DFT results

According to optB88-vdW, Au$_2$InSn$_2$Sb (P-4m2) has a N(E) within ~0.4 eV of E$_F$ of 0.427 states/eV per atom.
At the r2SCAN level, La₂RuPtSi₆ (Amm2) shows a N(E) within ~0.4 eV of E$_F$ of 0.310 states/eV per atom, a Voigt–Reuss–Hill shear modulus of 67.22 GPa, a VRH-averaged elastic modulus E of 170.4 GPa, a maximum phonon frequency at Γ (simulation cell) of 408.0 cm⁻¹, an energy relative to the composition-weighted average of LaPtSi$_3$ and LaRuSi$_3$ in their I4mm forms of -13.98 meV atom⁻¹ and a Voigt-Reuss-Hill Poisson ratio ν$_{VRH}$ of 0.267.
At the AM05 level, TiNbB$_4$ (Pmmm) (1 + 1 superlattice) shows a N(E) within ~0.4 eV of E$_F$ of 0.240 states/eV per atom.
At the r2SCAN+SOC level, MoRuAu (Fmm2) shows a N(E) within ~0.4 eV of E$_F$ of 0.747 states/eV per atom.
At the PBEsol+SOC level, Cu$_2$AgNi$_3$O$_6$ (C2/m) shows a N(E) within ~0.4 eV of E$_F$ of 0.465 states/eV per atom, a maximum site-projected spin moment of 1.210 μ_B and a largest orbital moment magnitude on any atom of 0.102 μ_B.
At the HSE03 level, ScHf$_5$ (P-62m) shows a N(E) within ~0.4 eV of E$_F$ of 0.615 states/eV per atom and a maximum phonon frequency at Γ (simulation cell) of 217.2 cm⁻¹.
According to r2SCAN, FeCoS2 (P-4m2) has a N(E) within ~0.4 eV of E$_F$ of 0.485 states/eV per atom.
At the HSE06+D3(BJ) level, Nb$_3$S$_2$ (I4/mmm) shows a N(E) within ~0.4 eV of E$_F$ of 0.397 states/eV per atom.
According to r2SCAN, WMoAgAl9 (P312) has a N(E) within ~0.4 eV of E$_F$ of 0.422 states/eV per atom.
According to LDA, ordered Ge$_{0.5}$Si$_{0.5}$ (I4/mmm) has a N(E) within ~0.4 eV of E$_F$ of 0.457 states/eV per atom.
According to r2SCAN, ScRh$_2$Si$_2$ (Fmmm) has a N(E) within ~0.4 eV of E$_F$ of 0.404 states/eV per atom.
At the HISS+SOC level, La$_3$SbBiAs (C2/c) shows a N(E) within ~0.4 eV of E$_F$ of 0.111 states/eV per atom.
At the HSE06 level, Pd$_5$Sn$_7$ (I4mm) (-4.5% uniaxial strain along [100]) shows a N(E) within ~0.4 eV of E$_F$ of 0.290 states/eV per atom, a strain-induced change in total energy of 13.60 meV atom⁻¹ and a uniaxial stress (tension positive) of -4.666 GPa.
According to rev-vdW-DF2+SOC, SnGeMnTe$_4$ (Cm) has a N(E) within ~0.4 eV of E$_F$ of 0.444 states/eV per atom, a maximum site-projected spin moment of 3.736 μ_B and a largest orbital moment magnitude on any atom of 0.058 μ_B.
According to vdW-DF2, AgCuSb (P4/nmm) has a N(E) within ~0.4 eV of E$_F$ of 0.397 states/eV per atom.
According to r2SCAN+SOC, TiSi$_4$TaC$_6$ (P3m1) (remark: doubtful: the average over energy may be far from the value at the Fermi level itself, and can even change the other way) has a N(E) within ~0.4 eV of E$_F$ of 0.163 states/eV per atom.
At the HSE06 level, Zr$_3$Ti$_6$C$_2$N (C2/m) shows a N(E) within ~0.4 eV of E$_F$ of 0.543 states/eV per atom, a maximum phonon frequency at Γ (simulation cell) of 649.1 cm⁻¹ and an energy relative to the composition-weighted average of ZrTi$_2$N and ZrTi$_2$C in their Cmmm forms of -0.491 meV atom⁻¹.
According to LDA, WNi2Pt2 (C2/m) has a N(E) within ~0.4 eV of E$_F$ of 0.828 states/eV per atom and an energy relative to the composition-weighted average of WNi$_4$ and WPt$_4$ in their I4/m forms of -34.80 meV atom⁻¹.
According to HSE06, ZrNbVN$_3$ (P6$_3$22) has a N(E) within ~0.4 eV of E$_F$ of 0.289 states/eV per atom, a spin polarization ratio near the Fermi energy of -35.99 % and a maximum site-projected spin moment of 1.556 μ_B.
According to AM05, Ni$_2$PtAg$_3$Bi$_6$ (R-3) (+1% biaxial strain in the (0001) plane, other dimensions held) has a N(E) within ~0.4 eV of E$_F$ of 0.420 states/eV per atom.
At the r2SCAN+D3(BJ) level, Cu$_2$VTe$_4$ (P-42m) shows a N(E) within ~0.4 eV of E$_F$ of 0.644 states/eV per atom and a maximum phonon frequency at Γ (simulation cell) of 320.3 cm⁻¹.
At the HSE06 level, Ti$_2$CoAl$_3$ (P4/mmm) shows a N(E) within ~0.4 eV of E$_F$ of 0.466 states/eV per atom.
At the HSE12s level, NbIn$_3$ (Fmmm) shows a N(E) within ~0.4 eV of E$_F$ of 0.149 states/eV per atom.
At the optB88-vdW level, HfPd$_3$ (Pm-3m) shows a N(E) within ~0.4 eV of E$_F$ of 0.630 states/eV per atom.